Simulation summary

bare CoSi2(111) slab whose topmost trilayer is Si–Co–Si, F atom (bonded to Si of the surface; one of 3 alike) of reacted ClF3 (split into Cl (on Si) and 3 × F (on Si)), adsorbed at an areal density of 0.91/nm²; r2SCAN ΔSCF on r2SCAN+rVV10 geometries (remark: its lab check passed, but had no case like this; other products may be lower); core-level F 1s binding energy (from the Fermi level, calibrated to one measured line): 685.00 eV
magnesium aluminate spinel [Fd-3m], copper replacing magnesium (Cu_{Mg}); hybrid DFT (HSE06) (remark: this method missed its lab check); highest stable charge: 1 e; lowest stable charge: -1 e
beta-Si3N4 [P63/m], interstitial Ta, charge +3, spin 1, about S6 symmetry, nucleus: N with 3 Si at 1.72 to 1.75 Å, 3.25 Å from the atom with the most spin, mean of 6 alike; hybrid DFT (HSE06); isotropic ¹⁴N hyperfine coupling a: 0.88 MHz; axial ¹⁴N hyperfine coupling b (A∥ = a + 2b): 0.44 MHz; quadrupole coupling eQVzz/h of ¹⁴N: -2.07 MHz; field-gradient asymmetry η: 0.15; net spin on the atom (in its Voronoi cell): 0.017 electrons; net s spin on the atom (in its PAW sphere): 0.001 electrons
sinoite (disilicon dinitride oxide), platinum replacing silicon (Pt_{Si}); DFT (r2SCAN); Bader charge of the Pt atom (defect charge +2): 1.46 e; Bader charge of the Pt atom (defect charge +1): 1.34 e; Bader charge of the Pt atom (defect charge 0): 1.21 e; Bader charge of the Pt atom (defect charge -1): 0.98 e; Bader charge of the Pt atom (defect charge -3): 0.12 e; Bader charge of the Pt atom (defect charge -4): -0.29 e
paired Al_Zr and V_O at the 180° DW on (010) in o-ZrO2 (Pca2_1), tetragonal mode preserved across the wall, polar layers in registry, charge state +1, defect pair at (0, 0, 0) and (-0.25, -0.25, 0.25) in the nonpolar parent cell, 3-fold coordinated O site, one pair per 54 Å² of wall, wall motion with O remaining inside its cation tetrahedron; PBEsol on r2SCAN+rVV10 geometries (remark: not checked against measurements; the wall slides freely from some places; uncorrected for its images' field, which can attract the wall); barrier for the wall to step through the defect (easier direction): 0.001 eV; barrier for the wall to step through the defect (harder direction): 0.425 eV; highest overall climb for the wall to pass the defect (easier direction): 1.058 eV; highest overall climb for the wall to pass the defect (harder direction): 1.160 eV
SiH2I* dissociation to SiHI* + H* at the (111) surface of copper; r2SCAN+rVV10//rev-vdW-DF2 (remark: not checked against measurements); reaction energy (each species adsorbed separately): 0.16 eV
MoO2Cl2* → MoO2Cl* + Cl* on O-precovered, Si-terminated tetragonal MoSi2(112) (12.1 O/nm²), slab cell with a surface area of 1.24 nm²; RPBE//rev-vdW-DF2 (remark: the layer has a lower arrangement that the search missed; the saddle has no imaginary mode on a rigid slab; the surface itself rearranges; the layer rearranges into a higher form than its reference, and a lower one may exist; may include a further rebuilding of the surface; DFT didn't follow the whole path; it binds differently on the clean surface); energy of the transition state less that on the clean surface, both relative to the gas: 3.95 eV
the product complex of the gas-phase ligand exchange TiF4 + Si2H6 → TiHF3 + SiH3SiH2F, singlet; r2SCAN-D4//ωB97X-D3(BJ) (remark: not checked against measurements); enthalpy at 298 K relative to the separated reactants: 68.7 kJ/mol